Computed values

Formula; Space group; System; Functional; Remark; Result
CuAu-I ordered In0.5Ga0.5As; -; Cr_i migration, an ordered alloy, path: the lowest for long-range travel within one plane, charge +1; DFT (r2SCAN); not checked against measurements; activation barrier for hopping 0.37 eV
bixbyite diindium trioxide; -; diffusion of the F_O-V_O complex, path: the lowest for long-range travel, charge +3; DFT (r2SCAN); "the pair may not be bound; not checked against measurements"; activation barrier for hopping 1.11 eV
Si vacancy in the terminating Si layer of C40 TaSi2(10-11); -; surface reconstructed within the as-cleaved cell, lowest-energy structure found; RPBE; "the same calculation in r2SCAN missed its lab check on pure metals' adatoms; its lowest form is 2 × Si vacancy plus Si adatom; a lower path may exist"; "barrier height for migration along the [010] direction 1.15 eV; ΔE_f + ΔE_m for diffusive transport along [010], stoichiometric crystal at 300 °C 1.55 eV; diffusion barrier along [010] measured from the lowest-energy metastable state on the pathway 1.05 eV; migration barrier perpendicular to [010] 1.31 eV; activation energy for diffusion perpendicular to [010] (formation + migration), stoichiometric crystal at 300 °C 1.71 eV; migration energy barrier E_m across [010] with respect to the path's lowest metastable configuration 1.21 eV"
cubic zinc telluride; -; H_i migration, path: the lowest for long-range travel, charge -1; DFT (r2SCAN); not checked against measurements; activation barrier for hopping 0.98 eV
monoclinic hafnium(IV) oxide; P21/c, No. 14; Ag_i migration, path: the lowest for long-range travel, charge +1; hybrid DFT (HSE06); not checked against measurements; activation barrier for hopping 2.58 eV
4H-carborundum; -; diffusion of the Te_Si-V_Si complex, path: the lowest for long-range travel within one plane, charge +1; hybrid DFT (HSE06); not checked against measurements; activation barrier for hopping 6.24 eV
HfAl; Cmcm, No. 63; Al on Hf's site paired with one Hf vacancy; DFT (r2SCAN); "this method missed its lab check on diffusion in compounds; its lowest form is Al vacancy plus 2 × Al on Hf's site; a lower path may exist"; "E_m along c 1.84 eV; activation enthalpy for diffusion parallel to c, ΔH_f + ΔH_m, at stoichiometry and 300 °C 5.93 eV; migration barrier along the c axis relative to the lowest metastable state on the path 1.79 eV"
dimolybdenum nitride; I41/amd, No. 141; Ru_i migration; RPBE on r2SCAN geometries; "not checked against measurements; the host's order may not be its lowest; the perfect host can distort, which makes this less sure; the ideal crystal is unstable in this method; a lower, rearranged form of the interstitial may be missing; a lower, disordered structure isn't counted"; "E_m (3D) 1.30 eV; solution energy at the highest saddle point, relative to bulk Ru 6.06 eV"